Na2GeS3 (P21/c) was studied in r2SCAN+rVV10, where its cell volume per atom equals 22.8 A^3/atom.
Within the RPA on formation and cohesion (on r2SCAN's orbitals), SrCa(CO3)2 (Pmc21) is found to have an atomisation energy per atom within the random phase approximation (RPA) of 5.65 eV atom⁻¹ and a compound formation energy from RPA total energies of -2.45 eV atom⁻¹.
Within r2SCAN+rVV10, BaInAlTe4 (P4/nbm) is found to have a bulk modulus of 24 GPa.
Cu2GaBS4 (I-4, tetragonal) was studied in r2SCAN+rVV10, where its crystal density equals 4.34 g/cm3, its formation energy with respect to competing phases equals 9 meV/atom and its E_coh per atom equals 4.30 eV atom⁻¹.
Rb2Sr(SeO4)2 (R-3m, rhombohedral) was studied in HSE06, where its calculated E_gap equals 6.07 eV.
wurtzite ZnSe (P63mc) was studied in HSE06, where its calculated E_g^dir equals 2.46 eV. Experimentally, ZnSe (P63mc) has a band gap of 2.8 eV (wurtzite).
Within HSE06, fluorite-type RaF2 is found to have a calculated E_gap of 7.90 eV.
Cs2PBr5 (I4mm, tetragonal) was studied in r2SCAN, where its crystal density equals 3.67 g/cm3, its formation energy with respect to competing phases equals 18 meV/atom and its E_coh per atom equals 2.65 eV atom⁻¹.